Calculated properties

Compound  Symmetry  Method  Result
PtTi2Se6  C2/m  r2SCAN+rVV10  plasma frequency 0.46 eV; √⟨v_F²⟩ 1.95 ×10⁵ m/s; λ × ρ0 495 ×10⁻¹⁶ Ω m²; plasma frequency along the direction where it is lowest 0.20 eV; largest principal value of ωp 0.58 eV; resistivity–mean free path product along the best axis 314 ×10⁻¹⁶ Ω m²
Y4C2Te  R-3m  r2SCAN+rVV10  plasma frequency 2.05 eV; √⟨v_F²⟩ 2.94 ×10⁵ m/s; λ × ρ0 35.7 ×10⁻¹⁶ Ω m²; plasma frequency along the direction where it is lowest 0.93 eV; largest principal value of ωp 2.42 eV; resistivity–mean free path product along the best axis 25.8 ×10⁻¹⁶ Ω m²
HfTiIn2  P4/mmm  r²SCAN  plasma frequency 3.55 eV; √⟨v_F²⟩ 4.17 ×10⁵ m/s; λ × ρ0 17.6 ×10⁻¹⁶ Ω m²; plasma frequency along the direction where it is lowest 3.24 eV; largest principal value of ωp 3.69 eV; resistivity–mean free path product along the best axis 16.4 ×10⁻¹⁶ Ω m²
Ni10ZnP3  P-3m1  r²SCAN  plasma frequency 1.51 eV; √⟨v_F²⟩ 1.41 ×10⁵ m/s; λ × ρ0 33.3 ×10⁻¹⁶ Ω m²; plasma frequency along the direction where it is lowest 1.47 eV; largest principal value of ωp 1.53 eV; resistivity–mean free path product along the best axis 32.2 ×10⁻¹⁶ Ω m²
La2Rh3IrSn4  P-4m2  r²SCAN  plasma frequency 3.92 eV; √⟨v_F²⟩ 4.52 ×10⁵ m/s; λ × ρ0 15.3 ×10⁻¹⁶ Ω m²; plasma frequency along the direction where it is lowest 2.49 eV; largest principal value of ωp 4.47 eV; resistivity–mean free path product along the best axis 11.9 ×10⁻¹⁶ Ω m²
Cu3GeSe4  I-42m  r²SCAN  plasma frequency 2.99 eV; √⟨v_F²⟩ 3.66 ×10⁵ m/s; λ × ρ0 22.3 ×10⁻¹⁶ Ω m²; plasma frequency along the direction where it is lowest 2.94 eV; largest principal value of ωp 3.01 eV; resistivity–mean free path product along the best axis 21.6 ×10⁻¹⁶ Ω m²
MnFe4Al3  P4/mmm  r²SCAN  plasma frequency 2.54 eV; √⟨v_F²⟩ 2.58 ×10⁵ m/s; λ × ρ0 22.7 ×10⁻¹⁶ Ω m²; plasma frequency along the direction where it is lowest 2.48 eV; largest principal value of ωp 2.57 eV; resistivity–mean free path product along the best axis 19.9 ×10⁻¹⁶ Ω m²
Ta2FeCo  Amm2  r²SCAN  plasma frequency 4.09 eV; √⟨v_F²⟩ 3.65 ×10⁵ m/s; λ × ρ0 11.9 ×10⁻¹⁶ Ω m²; plasma frequency along the direction where it is lowest 2.89 eV; largest principal value of ωp 4.97 eV; resistivity–mean free path product along the best axis 8.08 ×10⁻¹⁶ Ω m²
Fe3Si4  C2/m  r²SCAN  plasma frequency 2.56 eV; √⟨v_F²⟩ 3.38 ×10⁵ m/s; λ × ρ0 27.6 ×10⁻¹⁶ Ω m²; plasma frequency along the direction where it is lowest 1.63 eV; largest principal value of ωp 3.33 eV; resistivity–mean free path product along the best axis 17.7 ×10⁻¹⁶ Ω m²
DyNiAl4  Cmcm  r²SCAN  plasma frequency 4.41 eV; √⟨v_F²⟩ 6.16 ×10⁵ m/s; λ × ρ0 16.7 ×10⁻¹⁶ Ω m²; plasma frequency along the direction where it is lowest 2.96 eV; largest principal value of ωp 5.18 eV; resistivity–mean free path product along the best axis 12.3 ×10⁻¹⁶ Ω m²
LaAgZn2  Fm-3m  r²SCAN  plasma frequency 3.55 eV; √⟨v_F²⟩ 5.19 ×10⁵ m/s; λ × ρ0 21.6 ×10⁻¹⁶ Ω m²
Y3CoAl  C2/m  r²SCAN  plasma frequency 1.86 eV; √⟨v_F²⟩ 2.25 ×10⁵ m/s; λ × ρ0 34.5 ×10⁻¹⁶ Ω m²; plasma frequency along the direction where it is lowest 1.34 eV; largest principal value of ωp 2.36 eV; resistivity–mean free path product along the best axis 20.7 ×10⁻¹⁶ Ω m²
Sr2Ca6IrAu  Fm-3m  r²SCAN  plasma frequency 3.09 eV; √⟨v_F²⟩ 4.53 ×10⁵ m/s; λ × ρ0 25.1 ×10⁻¹⁶ Ω m²
La8N5  C2/m  r²SCAN  plasma frequency 1.67 eV; √⟨v_F²⟩ 1.91 ×10⁵ m/s; λ × ρ0 37.6 ×10⁻¹⁶ Ω m²; plasma frequency along the direction where it is lowest 1.51 eV; largest principal value of ωp 1.80 eV; resistivity–mean free path product along the best axis 31.7 ×10⁻¹⁶ Ω m²
Sc10Ga3As3  P-62m  r²SCAN  plasma frequency 1.47 eV; √⟨v_F²⟩ 1.95 ×10⁵ m/s; λ × ρ0 47.7 ×10⁻¹⁶ Ω m²; plasma frequency along the direction where it is lowest 1.12 eV; largest principal value of ωp 1.62 eV; resistivity–mean free path product along the best axis 41.1 ×10⁻¹⁶ Ω m²
Cu3Au4  C2/m  r²SCAN  plasma frequency 8.04 eV; √⟨v_F²⟩ 11.7 ×10⁵ m/s; λ × ρ0 9.07 ×10⁻¹⁶ Ω m²; plasma frequency along the direction where it is lowest 7.77 eV; largest principal value of ωp 8.19 eV; resistivity–mean free path product along the best axis 8.69 ×10⁻¹⁶ Ω m²
Zr6BiSb  Pm-3  r²SCAN  plasma frequency 3.98 eV; √⟨v_F²⟩ 3.18 ×10⁵ m/s; λ × ρ0 10.5 ×10⁻¹⁶ Ω m²
RuPdGa2  P4/mmm  r²SCAN  plasma frequency 5.32 eV; √⟨v_F²⟩ 6.78 ×10⁵ m/s; λ × ρ0 13.8 ×10⁻¹⁶ Ω m²; plasma frequency along the direction where it is lowest 5.18 eV; largest principal value of ωp 5.39 eV; resistivity–mean free path product along the best axis 13.7 ×10⁻¹⁶ Ω m²
YNi3Si2  P63/mmc  r²SCAN  plasma frequency 4.95 eV; √⟨v_F²⟩ 4.78 ×10⁵ m/s; λ × ρ0 10.7 ×10⁻¹⁶ Ω m²; plasma frequency along the direction where it is lowest 2.63 eV; largest principal value of ωp 5.77 eV; resistivity–mean free path product along the best axis 8.42 ×10⁻¹⁶ Ω m²
Mg2ZnGa  P4/mmm  r²SCAN  plasma frequency 9.42 eV; √⟨v_F²⟩ 13.6 ×10⁵ m/s; λ × ρ0 8.03 ×10⁻¹⁶ Ω m²; plasma frequency along the direction where it is lowest 9.16 eV; largest principal value of ωp 9.55 eV; resistivity–mean free path product along the best axis 7.79 ×10⁻¹⁶ Ω m²
PaPu6O12  R-3  r2SCAN+U  plasma frequency 0.26 eV; √⟨v_F²⟩ 0.24 ×10⁵ m/s; λ × ρ0 197 ×10⁻¹⁶ Ω m²; plasma frequency along the direction where it is lowest 0.17 eV; largest principal value of ωp 0.37 eV; resistivity–mean free path product along the best axis 103 ×10⁻¹⁶ Ω m²
LaAcTh2As4  P2/m  r2SCAN+rVV10  plasma frequency 4.02 eV; √⟨v_F²⟩ 6.67 ×10⁵ m/s; λ × ρ0 21.1 ×10⁻¹⁶ Ω m²; plasma frequency along the direction where it is lowest 3.85 eV; largest principal value of ωp 4.17 eV; resistivity–mean free path product along the best axis 20.0 ×10⁻¹⁶ Ω m²
tetragonal V2O(PO4)  -  r2SCAN+U  plasma frequency 0.53 eV; √⟨v_F²⟩ 1.82 ×10⁵ m/s; λ × ρ0 344 ×10⁻¹⁶ Ω m²; plasma frequency along the direction where it is lowest 0.35 eV; largest principal value of ωp 0.60 eV; resistivity–mean free path product along the best axis 291 ×10⁻¹⁶ Ω m²
UAu2Al  Pnma  r²SCAN  plasma frequency 2.00 eV; √⟨v_F²⟩ 2.24 ×10⁵ m/s; λ × ρ0 30.9 ×10⁻¹⁶ Ω m²; plasma frequency along the direction where it is lowest 1.84 eV; largest principal value of ωp 2.23 eV; resistivity–mean free path product along the best axis 25.3 ×10⁻¹⁶ Ω m²